Within PBE0-D3(BJ) on r2SCAN+rVV10 geometries, the reaction Si-O + H2O → Si-OH + H-O of one molecule with one Si-O bond in Si22C22O33H66 supercell representing low-k OSG (SiCOH) with one terminal methyl per Si (at a typical Si–O–Si linkage of 130°, breaking bond 1.63 Å, target Si bonded to 3 O and 1 C, leaving O to 2 Si) (remark: the glass is a bond-switching model) is found to have a calculated E_LUMO − E_HOMO at Γ for the starting cell without the molecule of 7.65 eV, a calculated supercell band gap at Γ with the unreacted molecule nearby of 7.69 eV, a calculated E_LUMO − E_HOMO at Γ for the TS cell of 7.46 eV and a calculated zone-centre energy gap of the cell at the product geometry of 7.64 eV.
An O atom (bonded to 2 Ta at 1.92 to 2.08 Å and 1 Ti at 2.59 Å; 2.4 Å into the amorphous Ta2O5 from the electrode's outer plane) in a stack of TiN(001)/a-Ta2O5/TiN(001) stack with 5.2 extra O atoms per nm² was studied in LAK ΔSCF on r2SCAN geometries (remark: atoms' shifts narrowly missed their lab check; one small model of the interface; the oxide's binding energies are probably too high), where its EB(O 1s) relative to EF, calibrated to one measured peak equals 530.62 eV.
the aqueous cleavage of the Si-O bond of SiF3-OH by OH⁻ (associative pathway, 3 additional explicit waters, etchant concentration 1 mol/L) was studied in ωB97M-V/SMD//B3LYP-D4 (remark: this method missed its lab check), where its electronic energy of INT3 (adduct) relative to the separated reactants equals -126.5 kJ/mol, its ΔEel(separated reactants → TS4, Si–O scission) equals -121.4 kJ/mol and its Eel(product complex) − Eel(separated reactants) equals -154.2 kJ/mol.
an O vacancy with added 2 H near the interface of amorphous Al2O3 on amorphous InGa3Zn2O8 (5.2 Å into the amorphous Al2O3 from interface 1) was studied in HSE06 (remark: one site in one model; not checked against measurements), where its E_bind(2 H) referenced to free atoms, positive for binding, q = +1 for both initial and final states equals 3.68 eV and its E_bind(2 H) referenced to free atoms, positive for binding, q = 0 for both initial and final states equals 5.27 eV.
Within ωB97M-V/SMD//B3LYP-D4, the oxidative attack of H2O2 on the Ga–As bond of the Ga(OH)2(H2O)–AsH2 cluster model of GaAs in water (extra explicit H2O: 3, etchant: 1 mol/L, path: alternative to lowest found, mechanism: multistep oxidation) (remark: this method missed its lab check; probably too high, as this functional overestimates saddles with a long O-O bond; the metal has fewer neighbors than in many solids, so may react far more easily than its film; the metal may hold too few waters; ωB97M-V's barriers on metals are below measured ones) is found to have a Gibbs free energy barrier at 25 °C (largest rise from the reactants or any preceding minimum) of 117.1 kJ/mol.
YGa6 in No. 125 (r2SCAN-optimized geometry) was studied in r2SCAN, where its G/A (ballistic) across (001) equals 0.198 ×10¹⁵ S/m², its G/A (ballistic) across (100) equals 0.308 ×10¹⁵ S/m², its G/A (ballistic) across (110) equals 0.353 ×10¹⁵ S/m², its G/A (ballistic) across (101) equals 0.278 ×10¹⁵ S/m² and its G/A (ballistic) across (111) equals 0.318 ×10¹⁵ S/m².
Within transition-state theory on HSE06-D3(BJ)//r2SCAN+rVV10, tetrakis(dimethylamido)hafnium adsorbed on a full inhibitor layer of 2,2,6,6-tetramethyl-3,5-heptanedione (enol) (bound by Hthd + OH* → C11H19O2* + H2O; 1.4 per nm²), less one molecule per cell, on a-SiO2 with a surface OH coverage of 4.1 per nm² (1.45 nm² of surface per supercell) (remark: not checked against measurements; one patch of a glass that a learned potential made; the slab has a lower form; with estimated vibrations) is found to have an Arrhenius activation energy for molecular desorption (250 °C) of 1.05 eV, a log10[k_des,mol (s⁻¹)] at 150 °C of 9.8 and a log10[k_des,mol (s⁻¹)] at 250 °C of 12.2.
Within ωB97M-V//ωB97X-D3(BJ), gaseous FeI2(CO)2 (name: dicarbonyldiiodoiron) (remark: not checked against measurements; a ground state's spin is unsure) is found to have an adiabatic electron affinity of 2.84 eV.
Within ωB97M-V//ωB97X-D3(BJ), the gas-phase electron-impact dissociative ionization MoH(CO)5 + e⁻ → H⁺ + Mo(CO)5 + 2e⁻ (remark: not checked against measurements) is found to have an Eth (thermochemical, 0 K) of 15.18 eV.
Within HSE06, an interstitial boron atom (B_i) in wurtzite GaN (in the most stable geometry along its diffusion pathway) (remark: a rival form or path lies close; not checked against measurements) is found to have a lowest principal value of the elastic dipole tensor for q = +3, EF = E_VBM (positive = expansive) of 15.0 eV, a middle of the three eigenvalues of the elastic dipole P, charge state q = +3, Fermi level pinned at the VBM, P > 0 for expansion of 16.9 eV and a largest elastic dipole eigenvalue at charge +3, Fermi energy at the valence-band maximum (positive if the lattice expands) of 16.9 eV.
chlorine interstitial defect in a-In-Ga-O, In/Ga = 2/1 (EF at the CBM, referenced to ½Cl2) was studied in HSE06 (remark: a learned potential made the glass; not checked against measurements), where its standard deviation of the formation energy over sites, charge state -1 equals 0.29 eV.
Within r2SCAN ΔSCF, a substitutional mercury impurity at the silicon site (Hg_Si) in β-Si3N4 (charge -2, atom: Si with 4 N at 1.63 to 1.75 Å, 3.2 Å from the defect) (remark: such values missed their lab check; the frozen core may make Si's shifts 10 to 20% too large) is found to have a binding-energy shift of the Si 2p photoemission peak from its position in the defect-free material of -1.50 eV, a Si 2p BE shift due to initial-state effects, relative to the perfect lattice of -1.48 eV and a ΔEB(Si 2p) due to final-state effects (vs. the pristine host) of -0.02 eV.
Within r2SCAN+rVV10 + SOC, O-site C in free-standing SnO single layer (remark: such values missed their lab check) is found to have a transition level ε(+2/+1) measured from the VBM of 0.24 eV, a transition level ε(+2/+1) measured down from the CBM of 3.17 eV, an ε(+2/+1) − E_vac of -5.62 eV, a transition level ε(+1/0) measured from the VBM of 0.76 eV, a transition level ε(+1/0) measured down from the CBM of 2.65 eV and an ε(+1/0) − E_vac of -5.10 eV.
A substitutional oxygen impurity at the carbon site (O_C) in 3C-SiC in No. 216 (3C polytype, charge +1, spin 1/2, about Td symmetry, nucleus: Si with 3 C at 1.84 Å and 1 O at 2.02 Å, with the most spin, mean of 4 alike) was studied in r2SCAN on HSE06 geometries (remark: the cell is far too small for this state; the isotropic part lacks core polarization), where its isotropic part of the ²⁹Si hyperfine tensor equals -15.3 MHz and its anisotropic ²⁹Si hyperfine constant b (A∥ = a + 2b) equals -5.29 MHz.
the aqueous oxidation of the In-As bond of In(OH)2(H2O)-AsH2 (a cluster model of InAs) by HO2⁻ (3 further explicit waters, etchant at 1 mol/L, multistep oxidation) was studied in r2SCAN-D4/SMD//B3LYP-D4 (remark: this method missed its lab check; includes the metal's uptake of water; the metal may hold too few waters), where its Gibbs free energy of the reactant complex relative to the separated reactants at 25 °C equals -43.9 kJ/mol, its Gibbs energy of the first transition state relative to the separated reactants (As-O forms and O-O breaks, 25 °C) equals 21.6 kJ/mol, its Gibbs energy of the intermediate relative to the separated reactants (with the bond whole and no new group other than water on the metal after the oxidant has split, 25 °C) equals -280.7 kJ/mol, its Gibbs free energy of TS2 (In–As bond cleavage) relative to the separated reactants at 25 °C equals -269.9 kJ/mol and its Gibbs energy ΔG of the post-reactive complex relative to the reactants at infinite separation (25 °C) equals -300.4 kJ/mol.
the He + O system (two neutral atoms in free space) (lowest state found, referenced to the free atoms) was studied in scalar-relativistic ωB97M-V (remark: not checked against measurements), where its E_int at R = 2 Å equals 0.121 eV, its E_int at R = 2.2 Å equals 0.046 eV and its E_int at R = 2.4 Å equals 0.015 eV.